Computed values

Q: What does DFT (r2SCAN) give for H(i) in Ta in Im-3m (108-site supercell) (remark: not checked against measurements)?
A: The site preference ΔE = E(off-center H in V_Ta) − E(this configuration), with any replaced atom referenced to the bulk is 2.81 eV.